Calculated properties

We ran rev-vdW-DF2 on the dissociation of adsorbed CH$_{3}$C(CH$_{3}$)NC(CH$_{3}$)(O)O into adsorbed CH$_{3}$C(CH$_{3}$)NC(CH$_{3}$)O and O on Cu(111) and found that its C-O bond length in the transition state (breaking bond) is 1.91 Å, its TS imaginary mode frequency with a frozen slab (absolute value) is 245 cm-1, its q$_{Bader}$(ads) at the TS is -1.08 e and its ZPE correction to the forward barrier is -0.04 eV.
When a defect pair of interstitial C and F at an interstitial site in 4H-silicon carbide (4H polytype, charge -2, spin 1/2, about Cs symmetry, nucleus: C with 4 Si at 1.86 to 1.95 Å, 2.74 Å from the atom with the most spin, mean of 2 alike) is calculated with DD-PBE0 on HSE06 geometries, the A$_{iso}$(¹³C) is 11.6 MHz, the axial component b of the carbon-13 hyperfine tensor (A∥ = a + 2b) is 1.49 MHz and the Voronoi spin population of the atom is 0.015 electrons.